DFT results

With HSE, we obtain for a substitutional Os impurity at the In site (Os_In) in bixbyite indium sesquioxide [Ia-3] (charge state +2, total spin 3/2, In site with CN = 6 (avg. In–O 2.18 Å), point group ≈ S6) a net spin magnetization summed over all In sites of 0.09 electrons, a net spin magnetization summed over all O sites of 0.78 electrons and a net spin magnetization summed over all Os sites of 2.13 electrons.